Relaxed structures from a DFT study of interstitial Zn in Ge4Se3S (P-1)

They can include metastable forms and reference structures, such as a clean host or a free molecule. Learned potentials proposed many of the starting structures, and made any amorphous part.

A periodic cell (Ge32S8Se24Zn), relaxed in r2SCAN+rVV10 with forces of up to 0.13 eV/Å left:
65
Lattice="-11.7588 0.0165 -0.0215 3.5389 -2.9523 -10.8487 -3.7098 -11.5476 0.0072" pbc="T T T"
Ge -11.714 -13.352 -9.721
Ge -1.073 -7.534 -9.661
Ge -6.912 -7.596 -9.588
Ge -5.778 -13.378 -9.48
Ge -9.194 -10.525 -9.521
Ge -3.303 -10.427 -9.504
Ge 1.347 -4.757 -9.474
Ge -4.537 -4.711 -9.469
Se -2.458 -13.773 -9.445
Se 0.051 -10.836 -9.333
Se -9.39 -7.991 -9.305
Se -3.562 -7.919 -9.311
Se -1.193 -5.034 -9.265
Se -8.32 -13.736 -9.186
Se -5.825 -10.86 -9.231
Se -7.064 -5.071 -9.233
Zn -2.215 -12.894 -7.201
S -2.777 -10.658 -7.15
S -8.783 -10.855 -7.115
Se -6.475 -7.944 -7.066
Se -0.549 -7.86 -7.138
S -4.137 -5.139 -7.099
S -9.985 -5.05 -7.115
Se -7.724 -2.11 -7.145
Se -1.928 -2.269 -6.899
Ge -6.404 -10.478 -6.762
Ge -12.184 -10.324 -6.836
Ge -9.821 -7.458 -6.81
Ge -3.978 -7.541 -6.788
Ge -1.789 -4.794 -6.753
Ge -7.629 -4.653 -6.751
Ge -8.844 -13.228 -6.676
Ge 0.128 -2.213 -5.481
Ge -4.285 -9.606 -4.238
Ge -1.783 -7.035 -4.205
Ge -7.846 -6.941 -4.179
Ge -5.468 -3.963 -4.171
Ge -10.279 -9.685 -4.136
Ge -9.031 -1.274 -4.055
Ge -3.303 -1.131 -4.114
Ge -11.493 -4.226 -3.955
Se -10.246 -12.403 -3.859
S -7.841 -9.358 -3.868
Se -11.007 -6.967 -3.941
Se -5.306 -6.505 -3.901
Se -4.439 -12.137 -3.791
S -1.898 -9.43 -3.818
S -9.061 -3.682 -3.771
S -3.102 -3.524 -3.795
Se -4.853 -9.32 -1.75
Se -2.336 -6.43 -1.726
Se -5.984 -3.666 -1.669
Se -3.595 -0.682 -1.652
Se -10.672 -9.518 -1.589
Se -8.226 -6.551 -1.648
Se -11.911 -3.439 -1.58
Se -9.44 -0.711 -1.593
Ge -7.393 -9.656 -1.497
Ge -13.224 -9.716 -1.441
Ge -10.725 -6.983 -1.406
Ge -4.848 -6.801 -1.403
Ge -8.489 -4.033 -1.413
Ge -2.648 -3.919 -1.411
Ge -6.105 -1.128 -1.372
Ge -0.165 -0.986 -1.216

A periodic cell (Ge32S8Se24Zn, charge +1, atomic moments summing to 0.6 μB), relaxed in r2SCAN+rVV10 with forces of up to 0.14 eV/Å left:
65
Lattice="-11.7588 0.0165 -0.0215 3.5389 -2.9523 -10.8487 -3.7098 -11.5476 0.0072" pbc="T T T"
Ge -11.73 -13.356 -9.758
Ge -5.846 -13.397 -9.562
Ge -6.924 -7.646 -9.572
Ge -1.071 -7.591 -9.638
Se -2.469 -13.815 -9.46
Ge -9.232 -10.537 -9.5
Ge -3.339 -10.501 -9.481
Ge 1.361 -4.801 -9.485
Ge -4.532 -4.738 -9.477
Se 0.011 -10.854 -9.314
Se -9.408 -8.01 -9.283
Se -3.56 -7.983 -9.299
Se -7.058 -5.104 -9.268
Se -1.18 -5.08 -9.277
Se -8.357 -13.761 -9.195
Se -5.867 -10.89 -9.234
Zn -2.136 -12.962 -7.23
Se -7.727 -2.147 -7.172
S -8.813 -10.867 -7.096
S -2.796 -10.748 -7.115
Se -6.5 -7.966 -7.057
Se -0.577 -7.876 -7.11
S -4.132 -5.181 -7.109
S -9.969 -5.07 -7.122
Se -1.955 -2.313 -6.964
Ge -6.429 -10.503 -6.755
Ge -12.211 -10.341 -6.807
Ge -4 -7.576 -6.785
Ge -9.847 -7.481 -6.787
Ge -1.783 -4.843 -6.776
Ge -7.612 -4.691 -6.783
Ge -8.848 -13.241 -6.671
Ge 0.056 -2.234 -5.572
Ge -4.295 -9.645 -4.251
Ge -10.224 -9.714 -4.172
Ge -7.869 -6.934 -4.198
Ge -1.999 -6.929 -4.18
Ge -5.44 -3.977 -4.176
Ge -3.253 -1.153 -4.133
Ge -8.987 -1.146 -4.08
Se -10.198 -12.274 -3.851
S -7.829 -9.352 -3.861
Se -11.207 -6.599 -3.883
Se -5.355 -6.508 -3.875
Ge -11.206 -4.097 -3.926
Se -4.394 -12.212 -3.793
S -1.919 -9.34 -3.834
S -8.886 -3.581 -3.761
S -3.063 -3.549 -3.806
Se -4.846 -9.347 -1.754
Se -10.715 -9.382 -1.653
Se -8.271 -6.497 -1.667
Se -2.419 -6.443 -1.677
Se -5.929 -3.597 -1.665
Se -3.543 -0.683 -1.666
Se -11.834 -3.555 -1.584
Se -9.388 -0.661 -1.619
Ge -13.249 -9.652 -1.463
Ge -7.372 -9.675 -1.479
Ge -4.918 -6.829 -1.353
Ge -8.414 -3.983 -1.355
Ge -2.64 -3.927 -1.427
Ge -10.757 -6.877 -1.322
Ge -6.035 -1.072 -1.315
Ge -0.083 -1.082 -1.181

A periodic cell (Ge32S8Se24Zn, charge +2), relaxed in r2SCAN+rVV10 with forces of up to 0.13 eV/Å left:
65
Lattice="-11.7588 0.0165 -0.0215 3.5389 -2.9523 -10.8487 -3.7098 -11.5476 0.0072" pbc="T T T"
Zn -0.598 -3.038 -10.325
Ge -11.759 -13.359 -9.614
Ge -1.044 -7.737 -9.56
Ge -6.938 -7.639 -9.576
Ge -9.37 -10.513 -9.488
Ge -3.404 -10.619 -9.36
Ge -4.427 -4.818 -9.428
Ge -6.058 -13.252 -9.292
Se -8.401 -13.793 -9.205
Se -0.136 -10.867 -9.213
Se -5.993 -10.849 -9.165
Se -3.542 -8.081 -9.228
Se -9.446 -7.984 -9.241
Se -6.955 -5.111 -9.24
Ge 1.591 -4.934 -9.217
Se -0.997 -5.174 -9.068
Se -2.403 -13.909 -8.937
S -8.95 -10.858 -7.095
Se -7.622 -2.183 -7.089
S -3.01 -10.846 -6.969
Se -0.609 -7.968 -7.041
Se -6.522 -7.934 -7.043
S -4.038 -5.164 -7.049
S -9.805 -5.205 -6.929
Se -1.767 -2.18 -6.878
Ge -8.896 -13.244 -6.678
Ge -0.601 -10.485 -6.682
Ge -6.593 -10.432 -6.663
Ge -9.824 -7.628 -6.703
Ge -3.984 -7.585 -6.706
Ge -7.423 -4.732 -6.713
Ge -1.701 -4.773 -6.559
Ge -2.95 -13.176 -6.32
Ge -2.992 -1.306 -4.595
Ge -7.915 -6.833 -4.173
Ge -5.427 -3.965 -4.171
Ge -4.364 -9.682 -4.135
Ge -10.318 -9.643 -4.144
Ge -2.019 -6.896 -4.122
Ge -11.277 -3.95 -4.123
Ge -9.04 -1.123 -4.142
Se -10.25 -12.224 -3.962
Se -4.293 -12.248 -3.868
S -7.907 -9.257 -3.916
Se -5.383 -6.488 -3.851
S -3.014 -3.625 -3.877
S -1.976 -9.306 -3.793
Se -11.255 -6.485 -3.844
S -8.912 -3.519 -3.8
Se -3.68 -0.543 -1.784
Se -4.933 -9.323 -1.65
Se -8.326 -6.421 -1.657
Se -11.814 -3.553 -1.658
Se -5.926 -3.533 -1.681
Se -9.465 -0.637 -1.655
Ge -7.48 -9.519 -1.586
Se -10.764 -9.337 -1.619
Se -2.463 -6.403 -1.635
Ge -2.591 -3.859 -1.472
Ge -6.184 -1.018 -1.511
Ge -13.303 -9.64 -1.444
Ge -8.436 -3.895 -1.432
Ge -10.827 -6.79 -1.341
Ge -4.964 -6.786 -1.347
Ge -0.189 -1.06 -1.336

A periodic cell (Ge32S8Se24Zn, charge +2), relaxed in r2SCAN+rVV10 with forces of up to 0.12 eV/Å left:
65
Lattice="-11.7588 0.0165 -0.0215 3.5389 -2.9523 -10.8487 -3.7098 -11.5476 0.0072" pbc="T T T"
Ge -9.545 -10.155 -10.46
Ge -0.378 -13.307 -10.334
Ge -6.973 -7.583 -9.554
Se -8.406 -13.748 -9.471
Ge -5.904 -13.389 -9.515
Ge -1.144 -7.67 -9.507
Ge -4.569 -4.727 -9.455
Ge -3.515 -10.549 -9.389
Ge 1.38 -4.821 -9.423
Se -9.481 -7.922 -9.304
Se -2.586 -13.824 -9.244
Se -0.031 -10.959 -9.249
Se -6.041 -10.89 -9.185
Se -3.629 -8.013 -9.196
Se -1.157 -5.161 -9.188
Se -7.053 -5.046 -9.231
Zn -9.937 -12.296 -8.314
S -9.909 -5.165 -7.065
S -4.128 -5.066 -7.061
S -3.03 -10.913 -6.994
Se -6.568 -7.976 -7.026
Se -0.646 -7.999 -6.962
Se -1.805 -2.21 -7.004
S -8.856 -10.95 -6.758
Se -7.605 -2.199 -6.836
Ge -2.944 -13.351 -6.7
Ge -6.479 -10.551 -6.673
Ge -9.838 -7.582 -6.735
Ge -4.085 -7.481 -6.739
Ge -7.51 -4.75 -6.717
Ge -1.754 -4.724 -6.713
Ge -0.666 -10.534 -6.61
Ge -5.325 -1.634 -5.694
Ge -1.862 -7.123 -4.517
Ge -4.222 -9.857 -4.334
Ge -10.185 -9.709 -4.188
Ge -11.279 -3.99 -4.172
Ge -9.007 -1.221 -4.191
Ge -7.888 -6.924 -4.132
Ge -5.406 -3.996 -4.014
Ge -3.073 -1.195 -4.035
S -1.87 -9.48 -3.873
Se -11.201 -6.544 -3.895
Se -4.26 -12.35 -3.843
S -7.814 -9.34 -3.785
Se -5.369 -6.524 -3.778
S -8.908 -3.614 -3.78
Se -10.239 -12.232 -3.652
S -3.024 -3.595 -3.718
Se -10.693 -9.372 -1.687
Se -4.914 -9.337 -1.699
Se -2.523 -6.425 -1.72
Se -11.815 -3.621 -1.658
Se -9.382 -0.759 -1.678
Se -8.349 -6.462 -1.605
Se -3.484 -0.683 -1.56
Se -5.929 -3.635 -1.538
Ge -13.165 -9.798 -1.431
Ge -7.452 -9.687 -1.404
Ge -10.817 -6.87 -1.4
Ge -8.487 -3.913 -1.378
Ge -2.58 -3.888 -1.354
Ge -5.004 -6.814 -1.273
Ge -0.095 -1.133 -1.345
Ge -5.916 -1.143 -1.039

A periodic cell (Ge32S8Se24Zn, charge +1, atomic moments summing to 0.6 μB), relaxed in r2SCAN+rVV10 with forces of up to 0.15 eV/Å left:
65
Lattice="-11.7588 0.0165 -0.0215 3.5389 -2.9523 -10.8487 -3.7098 -11.5476 0.0072" pbc="T T T"
Ge -11.926 -13.273 -9.717
Ge -4.575 -4.734 -9.619
Ge -5.868 -13.413 -9.491
Ge -9.365 -10.487 -9.488
Ge -6.948 -7.682 -9.515
Ge -1.088 -7.627 -9.488
Ge 1.276 -4.732 -9.468
Ge -3.443 -10.557 -9.399
Se -8.427 -13.777 -9.309
Se -7.067 -5.105 -9.303
Se -2.622 -13.747 -9.198
Se -5.965 -10.897 -9.178
Se -0.139 -10.799 -9.205
Se -9.449 -7.973 -9.195
Se -3.58 -8.029 -9.146
Se -1.209 -5.089 -9.143
Se -7.799 -2.067 -7.167
S -8.909 -10.844 -7.082
S -4.004 -5.196 -7.136
S -10.007 -5.095 -7.067
Ge -9.01 -13.261 -6.957
S -3.02 -10.878 -7.009
Se -6.53 -7.965 -6.994
Se -0.642 -7.943 -6.966
Ge -7.661 -4.566 -6.965
Se -1.807 -2.188 -6.969
Ge -2.983 -13.286 -6.656
Ge -6.515 -10.515 -6.691
Ge -0.635 -10.485 -6.67
Ge -4.016 -7.674 -6.656
Ge -9.894 -7.524 -6.671
Ge -1.565 -4.702 -6.647
Ge -5.494 -3.975 -5.818
Ge -10.245 -9.752 -4.107
Ge -4.372 -9.747 -4.08
Ge -7.89 -6.946 -4.065
Ge -2.043 -6.908 -4.074
Ge -11.28 -3.934 -4.093
Ge -3.098 -1.231 -4.059
Ge -8.997 -1.144 -4.121
Se -10.191 -12.31 -3.833
Se -4.305 -12.297 -3.804
S -1.994 -9.338 -3.777
Se -11.27 -6.479 -3.827
S -8.879 -3.55 -3.791
S -7.875 -9.355 -3.738
Se -5.368 -6.695 -3.73
S -2.814 -3.596 -3.642
Zn -5.021 -4.287 -3.48
Se -4.879 -9.45 -1.553
Se -10.785 -9.324 -1.629
Se -2.424 -6.496 -1.553
Se -8.347 -6.432 -1.585
Se -11.721 -3.594 -1.575
Se -3.58 -0.698 -1.574
Se -9.434 -0.645 -1.637
Se -6 -3.536 -1.451
Ge -7.421 -9.719 -1.36
Ge -13.303 -9.649 -1.433
Ge -8.503 -3.9 -1.413
Ge -10.851 -6.799 -1.327
Ge -2.454 -3.949 -1.278
Ge -0.162 -1.076 -1.314
Ge -6.08 -1.02 -1.332
Ge -4.932 -6.929 -1.22

A periodic cell (Ge32S8Se24Zn, charge +1, atomic moments summing to 0.6 μB), relaxed in r2SCAN+rVV10 with forces of up to 0.12 eV/Å left:
65
Lattice="-11.7588 0.0165 -0.0215 3.5389 -2.9523 -10.8487 -3.7098 -11.5476 0.0072" pbc="T T T"
Ge -11.813 -13.403 -9.51
Ge -5.948 -13.396 -9.454
Ge -1.106 -7.666 -9.476
Ge -7.005 -7.597 -9.473
Ge -9.342 -10.522 -9.377
Ge -3.488 -10.53 -9.43
Ge 1.289 -4.831 -9.375
Se -2.545 -13.828 -9.211
Se -5.99 -10.873 -9.164
Se -0.112 -10.9 -9.187
Se -9.497 -7.992 -9.178
Se -3.606 -7.996 -9.191
Se -1.243 -5.146 -9.186
Se -8.453 -13.608 -9.116
Se -7.226 -5.092 -9.141
Zn -4.89 -4.471 -8.802
S -3.019 -10.915 -7.05
S -8.927 -10.779 -6.981
Se -6.541 -7.957 -6.97
Se -0.697 -8.015 -6.964
S -10.086 -5.111 -6.99
Se -7.66 -2.194 -6.973
Se -1.751 -2.234 -6.961
S -4.001 -5.207 -6.851
Ge -2.962 -13.323 -6.752
Ge -6.52 -10.476 -6.662
Ge -0.648 -10.548 -6.717
Ge -4.004 -7.629 -6.673
Ge -9.952 -7.539 -6.682
Ge -7.707 -4.768 -6.658
Ge -1.615 -4.784 -6.679
Ge -8.826 -13.179 -6.645
Ge -8.929 -1.288 -4.546
Ge -5.239 -4.136 -4.386
Ge -7.879 -6.996 -4.153
Ge -4.403 -9.751 -4.063
Ge -10.284 -9.699 -4.122
Ge -2.045 -6.948 -4.068
Ge 0.394 -4.008 -4.1
Ge -3.063 -1.229 -4.146
Se -10.181 -12.287 -3.953
S -8.92 -3.621 -3.899
S -7.893 -9.401 -3.797
Se -5.34 -6.635 -3.83
Se -11.278 -6.52 -3.782
S -2.919 -3.637 -3.795
Se -4.3 -12.306 -3.749
S -2.025 -9.352 -3.705
Se -5.813 -3.773 -1.831
Se -9.53 -0.595 -1.829
Se -10.78 -9.402 -1.607
Se -4.955 -9.405 -1.574
Se -8.31 -6.583 -1.611
Se -2.468 -6.481 -1.571
Ge -8.319 -4.004 -1.633
Se -11.769 -3.617 -1.6
Ge -5.948 -1.317 -1.648
Se -3.58 -0.696 -1.592
Ge -7.488 -9.659 -1.404
Ge -13.304 -9.604 -1.351
Ge -2.557 -3.954 -1.381
Ge -10.823 -6.863 -1.27
Ge -4.98 -6.862 -1.287
Ge -0.229 -1.134 -1.242
Ge -8.01 -1.805 -0.334

A periodic cell (Ge32S8Se24Zn), relaxed in r2SCAN+rVV10 with forces of up to 0.20 eV/Å left:
65
Lattice="-11.7588 0.0165 -0.0215 3.5389 -2.9523 -10.8487 -3.7098 -11.5476 0.0072" pbc="T T T"
Ge -4.8 -4.41 -10.373
Ge -5.9 -13.392 -9.595
Ge -6.958 -7.574 -9.564
Ge -11.686 -13.321 -9.529
Ge -9.289 -10.528 -9.483
Ge -3.444 -10.432 -9.474
Ge -1.163 -7.555 -9.537
Se -7.103 -5.038 -9.414
Se -5.937 -10.828 -9.288
Se -9.474 -7.978 -9.295
Ge 1.385 -4.771 -9.311
Se -2.404 -13.788 -9.192
Se -8.349 -13.709 -9.243
Se -0.064 -10.836 -9.237
Se -3.637 -7.914 -9.185
Se -1.202 -5.055 -9.142
S -3.001 -10.869 -7.083
S -8.775 -10.76 -7.069
Zn -6.499 -4.431 -7.138
Se -1.726 -2.112 -7.054
Se -0.726 -7.974 -7.027
Se -6.601 -7.866 -7.04
Se -7.451 -2.073 -7.017
S -10.139 -5.225 -6.883
S -4.205 -5.06 -6.927
Ge -0.644 -10.474 -6.776
Ge -6.394 -10.395 -6.795
Ge -9.987 -7.631 -6.794
Ge -2.945 -13.262 -6.747
Ge -1.793 -4.619 -6.652
Ge -4.104 -7.424 -6.627
Ge -8.731 -13.044 -6.361
Ge -8.176 -5.12 -5.537
Ge -12.43 -12.758 -4.815
Ge -9.761 -9.659 -4.199
Ge -5.253 -4.107 -4.228
Ge 0.245 -3.987 -4.164
Ge -4.281 -9.703 -4.106
Ge -2.077 -6.96 -4.104
Ge -6.842 -12.535 -4.025
Se -10.055 -12.317 -3.973
Ge -8.192 -7.163 -4.038
S -8.989 -3.554 -3.983
Se -4.288 -12.242 -3.86
S -7.405 -9.997 -3.85
S -1.877 -9.364 -3.799
Se -5.569 -6.637 -3.839
Se -11.336 -6.463 -3.808
S -2.961 -3.71 -3.801
Se -9.406 -0.65 -1.807
Se -10.566 -9.333 -1.726
Se -5.93 -3.654 -1.695
Se -11.801 -3.574 -1.692
Se -4.75 -9.44 -1.581
Se -2.512 -6.549 -1.607
Se -8.42 -6.358 -1.648
Ge -7.264 -9.883 -1.471
Ge -13.109 -9.665 -1.473
Ge -2.595 -3.994 -1.456
Ge -8.417 -3.864 -1.507
Se -3.447 -0.896 -1.472
Ge -5.959 -1.166 -1.419
Ge -0.146 -1.051 -1.364
Ge -5.007 -6.905 -1.335
Ge -10.881 -6.836 -1.293

A periodic cell (Ge32S8Se24Zn), relaxed in r2SCAN+rVV10 with forces of up to 0.10 eV/Å left:
65
Lattice="-11.7588 0.0165 -0.0215 3.5389 -2.9523 -10.8487 -3.7098 -11.5476 0.0072" pbc="T T T"
Ge -11.801 -13.406 -9.508
Ge -5.979 -13.386 -9.464
Ge -1.085 -7.665 -9.477
Ge -7.005 -7.554 -9.495
Ge -9.319 -10.504 -9.372
Ge -3.471 -10.54 -9.422
Ge 1.319 -4.839 -9.366
Se -2.537 -13.836 -9.209
Se -5.979 -10.864 -9.156
Se -0.092 -10.894 -9.195
Se -9.492 -7.966 -9.17
Se -3.589 -8.008 -9.205
Se -1.211 -5.152 -9.187
Se -8.479 -13.545 -9.088
Se -7.203 -5.056 -9.126
Zn -4.822 -4.429 -8.911
S -3.005 -10.917 -7.046
S -8.932 -10.743 -6.968
Se -0.68 -8.008 -6.962
Se -6.533 -7.936 -6.985
S -10.064 -5.098 -6.982
Se -7.673 -2.172 -6.973
Se -1.756 -2.233 -6.971
S -4.006 -5.181 -6.913
Ge -2.966 -13.332 -6.755
Ge -6.521 -10.451 -6.653
Ge -0.627 -10.543 -6.722
Ge -3.999 -7.593 -6.698
Ge -9.934 -7.526 -6.67
Ge -1.624 -4.782 -6.682
Ge -8.836 -13.154 -6.629
Ge -7.684 -4.738 -6.647
Ge -9 -1.226 -4.516
Ge -5.277 -4.163 -4.36
Ge -10.284 -9.749 -4.131
Ge -7.864 -7.068 -4.102
Ge 0.405 -3.99 -4.088
Ge -3.105 -1.245 -4.106
Se -10.217 -12.327 -3.964
Ge -4.429 -9.731 -4.05
Ge -2.01 -6.911 -4.043
Se -5.302 -6.674 -3.858
S -8.959 -3.525 -3.869
S -7.89 -9.497 -3.831
Se -11.22 -6.506 -3.76
S -2.949 -3.668 -3.808
Se -4.329 -12.298 -3.749
S -2.048 -9.318 -3.7
Se -5.884 -3.857 -1.836
Se -9.549 -0.535 -1.831
Ge -5.942 -1.418 -1.682
Se -10.801 -9.452 -1.616
Se -4.995 -9.406 -1.571
Se -8.159 -6.877 -1.578
Se -2.443 -6.46 -1.563
Ge -8.449 -4.001 -1.555
Se -11.805 -3.585 -1.589
Se -3.611 -0.769 -1.606
Ge -7.566 -9.566 -1.407
Ge -2.595 -3.922 -1.395
Ge -13.328 -9.573 -1.349
Ge -10.668 -6.931 -1.259
Ge -4.962 -6.868 -1.31
Ge -0.243 -1.103 -1.25
Ge -8 -1.805 -0.406

A periodic cell (Ge32S8Se24Zn, charge +2), relaxed in r2SCAN+rVV10 with forces of up to 0.13 eV/Å left:
65
Lattice="-11.7588 0.0165 -0.0215 3.5389 -2.9523 -10.8487 -3.7098 -11.5476 0.0072" pbc="T T T"
Ge -1.207 -7.591 -9.829
Ge -5.846 -13.463 -9.596
Ge -11.782 -13.4 -9.478
Ge -3.399 -10.593 -9.469
Ge -9.435 -10.466 -9.456
Ge -7.031 -7.604 -9.527
Ge -4.55 -4.839 -9.52
Ge 1.362 -4.823 -9.488
Se -2.492 -13.822 -9.254
Se -3.642 -8.048 -9.316
Se -1.197 -5.101 -9.333
Se -5.934 -10.942 -9.165
Se -0.148 -10.913 -9.181
Se -9.503 -7.96 -9.213
Se -7.071 -5.1 -9.234
Se -8.323 -13.851 -9.144
Se -0.602 -8.049 -7.216
S -4.11 -5.136 -7.157
S -3.032 -10.937 -7.087
S -9.98 -5.108 -7.109
Se -1.767 -2.204 -7.099
S -8.974 -10.799 -6.982
Se -6.582 -7.925 -7.02
Se -7.692 -2.176 -6.99
Ge -1.731 -4.731 -6.863
Ge -4.059 -7.536 -6.843
Ge -2.96 -13.35 -6.726
Ge -0.66 -10.575 -6.683
Ge -9.879 -7.5 -6.702
Ge -7.609 -4.729 -6.721
Ge -6.625 -10.414 -6.511
Ge -8.986 -13.156 -6.332
Ge -1.805 -7.094 -5.187
Ge -10.168 -9.754 -4.274
Ge -4.355 -9.721 -4.19
Ge -7.882 -6.929 -4.178
Ge -5.374 -4.01 -4.159
Ge 0.378 -3.978 -4.156
Ge -9.054 -1.131 -4.158
S -1.984 -9.321 -4.108
Se -11.284 -6.513 -4.062
Ge -3.045 -1.251 -4.127
Se -10.197 -12.284 -3.9
S -7.805 -9.37 -3.877
Se -5.311 -6.525 -3.866
Se -4.273 -12.301 -3.842
S -3.003 -3.669 -3.811
S -8.983 -3.547 -3.831
Zn -12.651 -7.95 -2.577
Se -4.8 -9.389 -1.679
Se -11.839 -3.672 -1.663
Se -5.974 -3.58 -1.684
Se -3.503 -0.725 -1.672
Se -10.81 -9.321 -1.627
Se -8.255 -6.463 -1.631
Se -9.412 -0.797 -1.587
Ge -7.323 -9.735 -1.478
Ge -8.512 -3.918 -1.45
Se -2.43 -6.53 -1.39
Ge -2.563 -4.005 -1.416
Ge -5.987 -1.071 -1.357
Ge -4.932 -6.891 -1.348
Ge -0.164 -1.153 -1.32
Ge -10.466 -6.984 -0.538
Ge -13.058 -10.113 -0.43

A periodic cell (Ge32S8Se24Zn, charge +2), relaxed in r2SCAN+rVV10 with forces of up to 0.14 eV/Å left:
65
Lattice="-11.7588 0.0165 -0.0215 3.5389 -2.9523 -10.8487 -3.7098 -11.5476 0.0072" pbc="T T T"
Ge -11.928 -13.33 -9.827
Ge -5.884 -13.431 -9.647
Ge -6.983 -7.658 -9.569
Ge -9.231 -10.603 -9.513
Ge -1.093 -7.671 -9.508
Ge -4.613 -4.884 -9.457
Ge 1.233 -4.808 -9.485
Se -8.457 -13.855 -9.371
Ge -3.314 -10.623 -9.433
Se -2.646 -13.808 -9.254
Se -5.84 -10.909 -9.297
Se -7.139 -5.137 -9.26
Se -0.012 -10.883 -9.248
Se -9.454 -8.097 -9.234
Se -3.563 -8.096 -9.216
Se -1.272 -5.133 -9.223
S -8.625 -11.003 -7.131
Se -6.513 -7.972 -7.063
S -10.091 -5.212 -7.129
S -4.178 -5.169 -7.08
Se -7.984 -2.271 -7.118
Se -1.997 -2.169 -7.057
Ge -8.204 -13.312 -7.001
S -2.833 -10.99 -7.036
Se -0.657 -7.997 -7.007
Ge -12.246 -10.518 -6.765
Ge -6.29 -10.474 -6.803
Ge -7.76 -4.803 -6.8
Ge -2.627 -13.372 -6.71
Ge -9.928 -7.589 -6.746
Ge -4.025 -7.573 -6.738
Ge -1.833 -4.731 -6.738
Zn -6.245 -2.378 -5.407
Ge -10.253 -9.615 -4.156
Ge -2.027 -6.967 -4.164
Ge -4.36 -9.787 -4.14
Ge -7.97 -6.873 -4.14
Ge 0.383 -3.988 -4.12
Ge -3.168 -1.171 -4.081
Ge -9.197 -1.107 -4.043
Ge -5.35 -4.049 -3.888
Se -4.38 -12.322 -3.799
S -1.974 -9.398 -3.808
S -7.872 -9.295 -3.817
Se -11.277 -6.521 -3.837
Se -5.414 -6.479 -3.822
S -8.999 -3.519 -3.776
Se -10.376 -12.196 -3.734
S -3.064 -3.596 -3.723
Se -10.787 -9.349 -1.66
Se -4.909 -9.365 -1.62
Se -2.448 -6.516 -1.635
Se -8.36 -6.429 -1.638
Se -11.863 -3.605 -1.63
Se -5.996 -3.598 -1.56
Se -9.529 -0.662 -1.591
Se -3.608 -0.66 -1.628
Ge -13.326 -9.651 -1.459
Ge -7.456 -9.655 -1.443
Ge -8.558 -3.92 -1.402
Ge -10.852 -6.821 -1.308
Ge -4.936 -6.845 -1.268
Ge -2.583 -4.008 -1.31
Ge -0.26 -1.101 -1.276
Ge -6.061 -1.077 -1.216

A periodic cell (Ge32S8Se24Zn, charge +1, atomic moments summing to 0.6 μB), relaxed in r2SCAN+rVV10 with forces of up to 0.11 eV/Å left:
65
Lattice="-11.7588 0.0165 -0.0215 3.5389 -2.9523 -10.8487 -3.7098 -11.5476 0.0072" pbc="T T T"
Ge -5.948 -13.418 -9.581
Ge -6.93 -7.702 -9.584
Ge -1.085 -7.646 -9.586
Ge 1.34 -4.837 -9.57
Ge -11.786 -13.427 -9.512
Ge -9.32 -10.589 -9.502
Ge -4.502 -4.799 -9.487
Ge -3.436 -10.577 -9.384
Se -8.442 -13.798 -9.285
Se -0.084 -10.91 -9.253
Se -9.432 -8.057 -9.311
Se -3.582 -8.019 -9.281
Se -7.017 -5.153 -9.32
Se -1.178 -5.123 -9.286
Se -2.544 -13.858 -9.24
Se -5.967 -10.9 -9.233
S -9.844 -5.199 -7.195
S -8.897 -10.922 -7.116
Se -6.528 -8.002 -7.064
Se -0.568 -7.897 -7.084
S -4.163 -5.157 -7.119
Se -1.891 -2.245 -7.066
S -2.933 -10.567 -6.989
Se -7.65 -2.223 -7.042
Ge -8.843 -13.34 -6.788
Ge -6.517 -10.54 -6.753
Ge -0.548 -10.4 -6.784
Ge -9.812 -7.594 -6.826
Ge -4.016 -7.567 -6.77
Ge -7.479 -4.776 -6.83
Ge -1.767 -4.769 -6.781
Ge 0.561 -2.743 -6.849
Zn -2.718 -12.302 -5.512
Ge -10.3 -9.695 -4.193
Ge -7.925 -6.923 -4.2
Ge -2.081 -6.894 -4.155
Ge -5.439 -3.976 -4.188
Ge -3.181 -1.189 -4.234
Ge -4.485 -9.584 -4.057
Ge 0.411 -3.956 -4.067
Ge -8.942 -1.225 -3.974
Se -10.253 -12.266 -3.86
Se -11.299 -6.456 -3.875
S -7.908 -9.342 -3.847
S -2.065 -9.305 -3.785
Se -5.407 -6.508 -3.843
S -8.934 -3.564 -3.773
S -3.054 -3.587 -3.84
Se -4.421 -12.158 -3.728
Se -10.821 -9.326 -1.695
Se -8.347 -6.486 -1.677
Se -5.944 -3.594 -1.683
Se -3.577 -0.673 -1.718
Se -4.97 -9.312 -1.589
Se -2.498 -6.431 -1.65
Se -11.86 -3.573 -1.626
Se -9.43 -0.646 -1.611
Ge -7.496 -9.684 -1.464
Ge -13.334 -9.616 -1.447
Ge -10.856 -6.807 -1.365
Ge -8.44 -3.977 -1.376
Ge -2.643 -3.906 -1.441
Ge -5.006 -6.779 -1.308
Ge -6.036 -1.084 -1.312
Ge -0.139 -1.098 -1.168
